DFT results

Formula, Symmetry, Case, Theory, Remark, Mean density of states in a window of roughly ±0.4 eV centred on EF [states/eV per atom]
perovskite potassium trifluorocobaltate(II), "Pm3̄m, No. 221", -, DFT-LDA, not the ground state; doubtful, 0.770
KCoNiIn₉, "P6̄m2, No. 187", -, DFT (PBE), "doubtful: the k-mesh, or the interpolation on it, may be too coarse", 0.323
VWMo₂Si₈, "I4̄m2, No. 119", -, DFT (PBEsol), "doubtful: the average over energy may be far from the value at the Fermi level itself, and can even change the other way", 0.262
TaMo₃S₈, "Imm2, No. 44", -0.5% [001] uniaxial strain, vdW-DF, doubtful, 0.242